Computed values

Crystal, Space group, Method, K0 [GPa]
PbGe2Se3, P-3m1, PET-MAD-S 1.6 (machine-learned potential), 55
Sr2HfMnO6, I4/m, PET-OMat-S (machine-learned potential), 161
GeTiO3, Pm-3m, DFT (PBEsol), 197
In2PAs, "Pmn21, orthorhombic", PET-OMat-S (machine-learned potential), 53
K2SrC2O6, "R-3m, rhombohedral", MACE-MPA-0 (machine-learned potential), 40
Hg2ZnTe3, C2, r2SCAN+SOC, 21
GeTi2C2Sn, "P3m1, trigonal", PET-MAD-S 1.6 (machine-learned potential), 118
Ga4PAs2Sb, "Cm, monoclinic", DFT (PBEsol), 65
bismuth oxysulphide (Bi2O2S), "I4/mmm, tetragonal", PBE+D3(BJ), 89
Pt2Pd4Ge2Si, "Pm, monoclinic", PET-OMat-S (machine-learned potential), 163
Mg2CdSnO4, "Pm, monoclinic", rev-vdW-DF2, 100
Zn3STe2, P3m1, DFT (PBEsol), 56
CaPbF4, "P4/mmm, tetragonal", DFT (PBE), 72
Ti4CN3, "P4/mmm, tetragonal", PET-OMAD-S (machine-learned potential), 271
Y2ScAlN4, "P2/m, monoclinic", DFT (PBEsol), 189
ScNbO4, Pmc21, MACE-MPA-0 (machine-learned potential), 146